Simulation summary

At the DFT (r2SCAN) level, LiRhPdIn (#216) shows a permittivity at 633 nm (ε1) of -6.1 and a permittivity at 633 nm (ε2) of 20.
At the DFT (r2SCAN) level, Rh5CuAl4 (#123) shows a permittivity at 633 nm (ε1) of -2.2 and a permittivity at 633 nm (ε2) of 18.
According to DFT (r2SCAN), VCo5Ga2 (#139) has a permittivity at 633 nm (ε1) of 5.3 and a permittivity at 633 nm (ε2) of 29.
According to DFT (r2SCAN), SrTiNiP2 (#119) has a permittivity at 633 nm (ε1) of 12 and a permittivity at 633 nm (ε2) of 9.4.